First-principles data

Task: estimate the LAK result for SnCSi (space group C2/m).
Answer: density of states within about 0.2 eV of the Fermi energy 0.052 states/eV per atom

Task: estimate the rev-vdW-DF2 result for HfVCN (space group R3m).
Answer: density of states within about 0.2 eV of the Fermi energy 0.464 states/eV per atom and mean Fermi velocity ⟨vF⟩ 3.881 10⁵ m/s